optPBE-vdW gives a neutral Ir-on-Ag antisite (site 2 of 3) in Sc6IrAg5 [C2/m] (36-atom cell) a density of states within about 0.4 eV of the Fermi energy of 0.820 states/eV per atom.
vdW-DF3-opt1 predicts that intermetallic CaMgCu [P-62m] has a density of states within about 0.2 eV of the Fermi energy of 0.608 states/eV per atom.